Simulation summary

| compound | space group | case | method | remark | result |
|---|---|---|---|---|---|
| Ce-substituted Pca2₁ ZrO2, 6.25% of cation sites | - | (001)-oriented film at +1% epitaxial strain, biaxial, one Zr30Ce2O64 special quasirandom structure, uniform switching through the t-phase | r2SCAN+rVV10 | this method missed its lab check; real films switch at far lower fields | E_c (intrinsic, max. path slope, forward) 8.4 MV/cm; intrinsic switching field from the maximum slope of the energy path, backward 8.2 MV/cm |
| AlH2 adsorbed on Ir(111) | - | - | rev-vdW-DF2 | a bond is so stretched that an adsorbate may be little more than its pieces | sum of net atomic Bader charges over the adsorbate 1.21 e; adsorption-induced work function change at a coverage of one adsorbate per 1.03 nm² -0.19 eV; highest harmonic wavenumber of the adsorbate 2011 cm⁻¹ |
| extra Cd atom in organosilicate glass (SiCOH) whose bridges are one-quarter CH2 | - | charge state q = +1, electron chemical potential at midgap, average over the cells' most stable sites | PBEsol on r2SCAN geometries | not checked against measurements; the glass is a bond-switching model | E_sol vs. bulk Cd 2.55 eV; E_sol (ref. free Cd atom) 1.35 eV |
| orthorhombic Hf0.5Zr0.5O2(100) on amorphous SiO2 | - | O atom (bonded to 1 Si at 1.70 Å, 1 Zr at 2.06 Å and 1 Hf at 2.20 Å; 2.2 Å from the defect's centre; 0.1 Å into the amorphous SiO2 from the interface) at an O vacancy (charge -2; 0.3 Å into the orthorhombic Hf0.5Zr0.5O2 from the interface) in a stack | HSE | one small model of the interface; the alloy is an ordered stand-in | ground-state O partial charge from intrinsic atomic orbitals -0.83 e |
| amorphous Si36N22C28H54 (SiCN:H, [H] = 39 at.%) | - | one HF molecule, single-cell bottleneck, center-to-nearest-atom distance 1.35 Å in the pristine glass, closest approach 1.97 Å between H and N | rev-vdW-DF2 on r2SCAN+rVV10 geometries | not checked against measurements; the glass is a bond-switching model; for the intact gas, which may also react with the glass; what the saddle joins is unconfirmed; the barrier is only a lower bound for its path; a lower path may be missing | bottleneck energy of the easiest permeation path through the glass, relative to the permeant in vacuum 0.58 eV; diffusion barrier (highest point on the lowest-barrier path through the glass, relative to the lowest-energy site) 1.41 eV |
| HfZrO4 (HZO) | Pc | substitutional Al on the Hf site, polar orthorhombic phase, Hf and Zr in alternate (001) planes, charge 0, spin 1/2, about C1 symmetry, nucleus: Hf with 7 O at 2.01 to 2.44 Å, 2.44 Å from the atom with the most spin | HSE | a lower, rearranged state exists | integrated spin magnetization in the atom's Voronoi volume -0.008 electrons; integrated d spin density inside the atomic PAW sphere -0.007 electrons |
| β-Si3N4(0001) with 6.0 OH and 6.0 NH per nm² | - | etch step (*N)2(*NH)SiF + HF(g) → (*N)2SiF2···*NH2 (HF adding across the Si-N back bond (to *NH), with a neighbouring group of the surface as the proton's relay), 1.50 nm² cell | HSE06-D3(BJ)//r2SCAN+rVV10 with a ωB97M-V cluster correction | r2SCAN+rVV10 missed its lab check on barriers; the surface is metastable, as it has a lower form | E_act (adsorbed reactants → TS) 1.31 eV; transition-state energy relative to the separated reactants 0.81 eV; reverse barrier 0.51 eV |
| Ge | Fd-3m | intrinsic stacking fault on (111), under 3% compressive strain along the plane's normal, counting the work against that constant stress | r²SCAN | not checked against measurements | planar fault energy 102 mJ/m² |
| 4H-silicon carbide | - | substitutional W on the Si site, 4H structure, k site of the Si sublattice, charge state 0, 2S = 2, n_def = 1e20 cm⁻³, isotropic average | PBEsol (partly with r2SCAN force constants) + T-matrix and Boltzmann transport | the same calculation in r2SCAN missed its lab check; leaves out scattering by the defect's spin or reorientation; from a small supercell, whose images affect the defect strongly | phononic thermal conductivity k_ph at 200 K 163 W/mK; phononic thermal conductivity k_ph at 400 K 102 W/mK; phononic thermal conductivity k_ph at 600 K 76.3 W/mK |
| gas-phase dissociation AsH2Et → AsH2 + C2H5 | - | - | B2GP-PLYP-D3(BJ)//ωB97X-D3(BJ) | not checked against measurements | BDE at 0 K 2.51 eV |
| As4MgRh6 | P-6m2 | structure optimized with r2SCAN | r2SCAN + spin-orbit coupling + Boltzmann transport with a constant mean free path | the same calculation in r2SCAN missed its lab check | normal Hall coefficient at 295 K (low field along a, negative for n-type conduction) 0.629 ×10⁻¹⁰ m³/C; normal Hall coefficient at 295 K in a weak magnetic field parallel to c (negative for n-type conduction) 8.29 ×10⁻¹⁰ m³/C; direction-averaged ordinary low-field Hall coefficient R_H at 295 K (negative for electrons) 3.18 ×10⁻¹⁰ m³/C |
| SiMe3(NMe2) adsorbed on amorphous HfO2 with 6.7 F per nm² | - | coverage 0.84 per nm², intact | RPA+rSE@PBEsol//r2SCAN+rVV10 | not checked against measurements; one small patch, and a learned potential made the glass; the surface is metastable, as it has a lower form | E_ad (negative values indicate attraction to the surface) -1.58 eV |